- W [Im3̄m], ordered alloy with Ag substituting for 1 of 16 W atoms, neutral W15Ag cell of symmetry Pm-3m, in tension along [100], other stresses relaxed: DFT (PBEsol) (remark: not checked against measurements; earlier instabilities weren't tested) ideal tensile strength (first peak of the true stress) 21.6 GPa, engineering tensile strain at the peak stress 12.5 %, change in the ideal tensile strength from the pure host's -27.6 %
- CdSe [P6₃mc], wurtzite structure, in tension along [2-1-10], other stresses relaxed: DFT (r2SCAN) (remark: this method missed its lab check) ideal tensile strength (first peak of the true stress) 5.16 GPa, ratio of the ideal strength to the Young's modulus 0.121
- Pb substituting for Cu at the Σ9 (221)[1-10] symmetric tilt grain boundary in fcc Cu, one Pb atom per 0.39 nm² of boundary, pulled along its normal at 0 K with the lateral lattice held, 80-site bicrystal 5.1 Å across at its narrowest with boundaries 12 Å apart: DFT (PBEsol) (remark: not checked against measurements; a rearranged structure's, as it gave way in part first, so it may depend much on the loading steps; usually a few % past an instability) ideal tensile strength (the highest normal stress) 14.8 GPa
- HfO2 [Pca21], polar orthorhombic structure, axes b < c < a, in tension along [100], other stresses relaxed: RPBE (remark: the same calculation in r2SCAN missed its lab check; the functionals may not fail in the same way; the crystal gives way abruptly) ideal tensile strength (first peak of the true stress) 3.07 GPa